crystal, case, theory, remark, energy of the strained cell relative to the stress-free cell [meV per formula unit], mean in-plane stress σ∥ (tension positive) [GPa]
KTaO3 crystallized in a perovskite lattice, "(111) film at -2% biaxial strain, space group R-3m", DFT-LDA, not checked against measurements, 58.8, -7.7